Simulation summary

A Si atom (bonded to 1 H at 1.48 Å, 1 O at 1.62 Å and 2 Si at 2.30 to 2.31 Å; bonded to the added H; 2.3 Å into the Si from the interface) at a regular Si-Si bond with added H (charge 0; spin moment 1 μB; 1.8 Å into the Si from the interface) in a stack of model 2 of the SiO2/Si(001) interface was studied in PBEsol ΔSCF on HSE06 geometries (remark: atoms' shifts narrowly missed their lab check; one small model of the interface; atoms move off their sites; the passivant doesn't stay bonded at the defect; the named bond stays whole, and another breaks; the frozen core made Si's shifts 12% too large in test molecules), where its Si 2p initial-state shift referenced to the same atom without the defect equals -0.70 eV and its ΔE_B^final(Si 2p), screening term only, vs. the same atom without the defect equals 0.31 eV.
Within r2SCAN ΔSCF, the Pd–H complex (Pd(Si)–H(i)) in diamond cubic elemental silicon (Fd-3m, no. 227) (charge +1, atom: Si with 1 H at 1.63 Å, 3 Si at 2.32 to 2.36 Å and 1 Pd at 2.48 Å, 1.6 Å from the defect) (remark: such values missed their lab check; one k-point can split like atoms by about 0.3 eV; the frozen core may make Si's shifts 10 to 20% too large) is found to have an initial-state term of ΔE_B(Si 2p) (defective minus perfect crystal) of 0.61 eV.